{"compound": "Zr3NbCu2", "space_group": "P4/mmm, no. 123", "system": "(110) face, slab thickness = 9.3 Å", "method": "r²SCAN", "work function Φ [eV]": 3.87}
{"compound": "In8P5As2Sb", "space_group": "Amm2, no. 38", "system": "Se_As center (site 2 of 2), 25% Se doping", "method": "HSE06", "calculated widest DOS gap near the Fermi level E_F [eV]": 0.578, "calculated HOMO-LUMO gap [eV]": 0.000}
{"compound": "La2PdAl6", "system": "film with its surfaces parallel to the (10-10) planes, ≈10-Å-thick layer with the outermost Al substituted by Zn, indices in the ordered crystal's lattice basis", "method": "HSE06", "work function Φ [eV]": 2.92}
{"compound": "Sc3Te2Se2", "space_group": "P-1, no. 2", "system": "Y_Sc center (next to 3 Se and 3 Te), 1/12 substitution", "method": "PBEsol", "electronic density of states near the Fermi level (within about 0.4 eV) [states/eV per atom]": 0.336}
{"compound": "TaGe2", "space_group": "P3212, no. 153", "system": "In_Ge center, 1/18 substitution", "method": "PBEsol", "substitutional energy [eV]": 0.96}
{"compound": "In5Ga3As8", "space_group": "Pm", "system": "neutral As vacancy (site 5 of 8), 32-atom cell, from the pure elements", "method": "PBEsol", "E_f [eV]": 2.37}
{"compound": "Ag4CdGe2S7", "space_group": "Cc, no. 9", "system": "Se_S center (site 2 of 7), 1/14 substitution", "method": "HSE06", "lattice constant a [Å]": 17.68, "cell parameter along the b axis [Å]": 6.927, "c-axis lattice parameter [Å]": 10.65, "average nearest-neighbor distance at the 4-coordinate dopant site [Å]": 2.549, "ΔV/V (per-atom volumes) [%]": 0.955}
{"compound": "InGaSSe", "space_group": "Pmn21, no. 31", "method": "PBEsol", "bulk modulus [GPa]": 32}
{"compound": "Sr3SnGe2F18", "space_group": "R32", "method": "HSE06", "mixing energy relative to SrSnF6 and SrGeF6 in the P312 structure [meV per atom]": -2.595}
{"compound": "Sr2Cu", "space_group": "Pnma, no. 62", "system": "La_Sr center (site 1 of 2), 1/16 substitution", "method": "r²SCAN+SOC", "electronic density of states near the Fermi level (within about 0.4 eV) [states/eV per atom]": 0.868}
{"compound": "Ag2SnTe3", "space_group": "Fdd2, no. 43", "method": "HSE06", "remark": "doubtful: it includes the strain energy of another functional's geometry", "formation energy [eV per atom]": -0.22}
{"compound": "Rh4Pt5Zn", "space_group": "P4/mmm, no. 123", "method": "BEEF-vdW", "electronic density of states near the Fermi level (within about 0.2 eV) [states/eV per atom]": 1.491}
{"compound": "Ru4Co4Cu8Al15Cd", "space_group": "I4mm, no. 107", "method": "SCAN", "electronic density of states near the Fermi level (within about 0.4 eV) [states/eV per atom]": 0.306, "spin polarization near the Fermi level [%]": -4.77, "maximum spin magnetic moment on a single atom [μ_B]": 0.700}
{"compound": "TbCu4In", "space_group": "F-43m, no. 216", "system": "Pd_Cu center, 1/16 substitution", "method": "r²SCAN", "electronic density of states near the Fermi level (within about 0.4 eV) [states/eV per atom]": 0.417, "spin polarization near the Fermi level [%]": -19.64, "total spin magnetic moment of the cell [μ_B]": 24.39, "maximum spin magnetic moment on a single atom [μ_B]": 5.860}
{"compound": "TaW8", "space_group": "I4/mmm, no. 139", "system": "neutral V_W center (next to 2 Ta and 6 W), 27-atom host supercell", "method": "r²SCAN", "remark": "doubtful", "electronic density of states near the Fermi level (within about 0.4 eV) [states/eV per atom]": 0.511}
{"compound": "Ba2AuO2Br", "space_group": "R-3m, no. 166", "system": "(11-20) face, slab thickness = 6.4 Å", "method": "SCAN+rVV10", "remark": "doubtful: it includes the strain energy of another functional's geometry", "surface energy σ [J m⁻²]": 0.61}